[r2SCAN] Pd4Li(2 3 1) surface (space group I4/m): work function = 4.41 eV